Y24Cu7RuO48 [P1] was studied in r2SCAN+U (remark: the magnetic order is undecided), where its net magnetic moment equals 0.06 μB/atom.
B16SbAs8P7 [I-4] was studied in r2SCANh, where its net magnetic moment equals 0.00 μB/atom.
Ca₃La₄O₉ [Cc] was studied in r2SCAN, where its net magnetic moment equals 0.00 μB/atom.
Within r2SCAN, Rb₂Sb₂Se₆Sn [P-3] is found to have a net magnetic moment of 0.00 μB/atom.
Within r2SCAN, CHf₂Se [P6₃/mmc] is found to have a net magnetic moment of 0.00 μB/atom.
InS₂Ti [R-3m] was studied in r2SCAN, where its net magnetic moment equals 0.00 μB/atom.
NiTi₂ [Fd-3m] was studied in r2SCAN (remark: the magnetic order is undecided), where its net magnetic moment equals 0.09 μB/atom.
Within r2SCAN, O₃₂TcZr₁₅ [P1] (remark: the magnetic order is undecided) is found to have a net magnetic moment of 0.06 μB/atom.
B₄TaW₂ [Immm] was studied in r2SCAN, where its net magnetic moment equals 0.00 μB/atom.
Within r2SCAN+rVV10, ThNBr [P4/nmm] is found to have a net magnetic moment of 0.00 μB/atom.
BiO₆Pr₃ [Ia-3] was studied in HSE06 (remark: 4f moments left out), where its net magnetic moment equals 0.00 μB/atom.
OSc₃Sn [Cmcm] was studied in r2SCAN+rVV10, where its net magnetic moment equals 0.00 μB/atom.